Calculated properties

HSE06 hybrid DFT run on near-interface V_Si at SiO2/4H-SiC(1-100), interface 1, site 1.0 Å inside 4H-SiC, with 3 C and 1 O nearest neighbours bonded (remark: one site in one model; one charge is only metastable; includes a wider rearrangement of the stack; its rebonding leaves an atom further out short of a bond; not converged with the cell's size; this method missed its lab check) finished: trap energy ET − EV for the -3/-4 transition, with respect to the a-SiO2 valence band = 5.63 eV, E_CBM(a-SiO2) − ε(-3/-4) = 1.84 eV
HSE06 hybrid DFT run on Ge vacancy near the SiO2/Si0.75Ge0.25(110) interface (Si0.75Ge0.25 strained to Si), at a depth of 8.7 Å in the Si0.75Ge0.25 from interface 1, with 2 Ge + 2 Si as nearest neighbors (remark: one site in one model; one charge is only metastable; this method missed its lab check) finished: trap energy ET − EV for the +1/0 transition, with respect to the a-SiO2 valence band = 3.65 eV, E_CBM(a-SiO2) − ε(+1/0) = 3.82 eV, ε(-2/-3) − E_VBM, Si0.75Ge0.25 = 1.21 eV, conduction band minimum of Si0.75Ge0.25 minus the (-2/-3) charge transition level = -0.31 eV, trap energy ET − EV for the -2/-3 transition, with respect to the a-SiO2 valence band = 5.04 eV, E_CBM(a-SiO2) − ε(-2/-3) = 2.44 eV
HSE06 hybrid DFT run on interstitial O near the interface of orthorhombic Hf0.5Zr0.5O2(100) on amorphous SiO2, 4.8 Å into the amorphous SiO2 from interface 1, bonded to 2 Si at charge 0, bonded to 2 Si at charge -2 (remark: one site in one model; a metastable level; the defect moves or rebonds away from this site; its depth differs with its charge; this method missed its lab check) finished: trap energy ET − EV for the -1/-2 transition, with respect to the a-SiO2 valence band = 3.67 eV, E_CBM(a-SiO2) − ε(-1/-2) = 3.80 eV
HSE06 hybrid DFT run on vacant O site near the junction of SiO2 with the (001) surface of Ge, interface 2, depth 5.3 Å into a-SiO2, 2 silicon neighbors (remark: one site in one model; one charge is only metastable; this method missed its lab check) finished: trap energy ET − EV for the +2/0 transition, with respect to the a-SiO2 valence band = 1.78 eV, E_CBM(a-SiO2) − ε(+2/0) = 5.69 eV, ε(+1/0) − E_VBM, Ge = -2.99 eV, EC − Et (+1/0, Ge) = 3.65 eV, trap energy ET − EV for the +1/0 transition, with respect to the a-SiO2 valence band = 0.62 eV, E_CBM(a-SiO2) − ε(+1/0) = 6.85 eV